Computed values

Si, complex of a fluorine interstitial defect and substitutional gold (F_i–Au_Si), charge +1, spin 1/2, about Cs symmetry, nucleus: Si with 3 Si at 2.33 to 2.36 Å and 1 Au at 2.44 Å, 4.18 Å from the atom with the most spin, mean of 2 alike; PBEsol on HSE06 geometries (remark: rough, as it's sensitive to the k-mesh; the isotropic part lacks core polarization); isotropic part of the ²⁹Si hyperfine tensor: -17.0 MHz; axial component b of the ²⁹Si hyperfine tensor (A∥ = a + 2b): -7.06 MHz
3C-SiC [F-43m, no. 216], complex of a silicon vacancy defect and an oxygen dopant on a carbon site (Vac_Si–O_C), 3C polytype, charge +1, spin 3/2, about C3v symmetry, nucleus: Si with 4 C at 1.88 to 1.89 Å, 4.61 Å from the atom with the most spin, mean of 6 alike; r2SCAN on HSE06 geometries (remark: a state with opposed spins is lower; not HSE06's ground state; the isotropic part lacks core polarization); isotropic part of the ²⁹Si hyperfine tensor: -2.45 MHz; axial component b of the ²⁹Si hyperfine tensor (A∥ = a + 2b): -0.47 MHz